crystal  space group  case  functional  remark  result
Sn4S7Se  P3m1  -  PBE+D3(BJ)  -  harmonic mean of the directional hole effective masses 0.540 m_e
Mg4TiSiO8  P3m1  -  r²SCAN  -  harmonic mean of the directional hole effective masses 2.991 m_e
BaAg2O2  I41/amd  -  r²SCAN  -  harmonic mean of the directional hole effective masses 0.670 m_e
BiSbS3  -  two-dimensional crystal  GGA-PBEsol  -  harmonic mean of the directional hole effective masses 1.465 m_e
TiHfO4  Cm  +3% biaxial strain in (010), no Poisson relaxation  PW91  doubtful  harmonic mean of the directional hole effective masses 4.849 m_e
Zn2ScAl3O8  Cm  on the lattice of Zn2GaAl3O8  GGA-PBEsol  doubtful  harmonic mean of the directional hole effective masses 1.621 m_e
NbTaK2O6  Fm-3m  -  WC  doubtful  harmonic mean of the directional hole effective masses 1.470 m_e
Sc2O2Te  I4/mmm  -  LAK  -  harmonic mean of the directional hole effective masses 0.393 m_e
cubic SnSrO3  Pm-3m  at a pressure of 5 GPa  GGA-PBEsol  doubtful  harmonic mean of the directional hole effective masses 0.972 m_e
MgZnSi2N4  Pc  at 20 GPa  r²SCAN+rVV10  -  harmonic mean of the directional hole effective masses 1.087 m_e
Ba2ZrHfO6  P4/mmm  -  GGA-PBE  doubtful  harmonic mean of the directional hole effective masses 1.221 m_e
SnGeSi2O8  C2  +1.6% uniaxial strain along [100]  r²SCAN+rVV10  -  harmonic mean of the directional hole effective masses 2.949 m_e; strain energy 0.165 meV/atom; uniaxial normal stress (compression negative) 0.456 GPa